First-principles data

crystal	symmetry	case	theory	remark	surface energy [J/m²]
MoRuGe4 (0 1 0) surface	P21/m	d_slab = 5.2 Å	DFT-PBEsol	-	1.54
Ti2MnIn (1 1 0) surface	P4/mmm	d_slab = 4.3 Å	MACE-MPA-0 (machine-learned potential)	-	1.53
Fe2Al (1 1 0) surface	I41/amd	d_slab = 7.6 Å	DFT-r2SCAN	-	2.26
PuRh3 (1 1 1) surface	Pm-3m	d_slab = 11.4 Å	LDA (VWN)	doubtful: it includes the strain energy of another functional's geometry	2.32
Hf2Pd2Au (1 1 0) surface	Cmcm	d_slab = 9.3 Å	optB88-vdW	doubtful: it includes the strain energy of another functional's geometry	2.01
Mg3ZnO4	Cm	(010) surface, 6.6 Å film	DFT-HSE06	-	1.34
BaZnO2	Pna21	(010) surface, 3.7 Å film	MACE-MPA-0+D3(BJ) (machine-learned potential)	-	0.58
Ca2Ge3O8 (1 1 0) surface	C2/m	d_slab = 5.1 Å	rigid-ion Morse (force field)	-	1.17
Pt4AuCu (1 1 0) surface	P4/mmm	d_slab = 7.8 Å	DFT-HSE06	doubtful: it includes the strain energy of another functional's geometry	1.76
CdZn2Te3 (1 0 0) surface	Cmc21	d_slab = 19.7 Å	bond-order (force field)	-	0.71
CaYO2Cl (0 1 0) surface	C2/m	d_slab = 7.9 Å	r2SCAN+D3(BJ)-ATM	-	0.95
CdZnS2 (0 1 0) surface	Pmc21	d_slab = 20.6 Å	DFT-HSE06	-	0.41